Simulation summary

| compound | method | remark | result |
|---|---|---|---|
| adsorbed Cu monomer on Ru(0001) stretched biaxially by 1.5% | transition-state theory on r2SCAN+rVV10 | not checked against measurements | jump rate per path along the easiest diffusion direction at 25 °C 1e+10 s⁻¹; jump rate per path along the easiest diffusion direction at 100 °C 3.1e+10 s⁻¹; jump rate per path along the easiest diffusion direction at 250 °C 1e+11 s⁻¹ |
| single Ru adatom on Cu(100) covered by one pseudomorphic Ni layer | transition-state theory on r2SCAN+rVV10 with PBEsol's prefactor | not checked against measurements; the adatom is metastable, as it's lower once it enters or rearranges the surface; the added element's arrangement is assumed | jump rate per path along the easiest diffusion direction at 25 °C 6.6e-05 s⁻¹; jump rate per path along the easiest diffusion direction at 100 °C 0.15 s⁻¹; jump rate per path along the easiest diffusion direction at 250 °C 1100 s⁻¹; jump rate per path along the easiest diffusion direction at 400 °C 140000 s⁻¹ |